First-principles data

Calculations on InTiF5 in #44 with DFT (PBEsol) yield a transverse elastic wave velocity in the polycrystal of 1.387 km/s and a θD from elastic constants of 175.3 K.
Calculations on BaPbS2 in #6 with DFT (PBEsol) yield a transverse elastic wave velocity in the polycrystal of 1.691 km/s and a θD from elastic constants of 182.6 K.
Calculations on AlB2N2P in I-4m2 with DFT (PBEsol) yield a transverse elastic wave velocity in the polycrystal of 7.205 km/s and a θD from elastic constants of 1126 K.
Calculations on CdMg2ZnSeTe3 in #38 with DFT (PBEsol) yield a transverse elastic wave velocity in the polycrystal of 1.773 km/s and a θD from elastic constants of 189.9 K.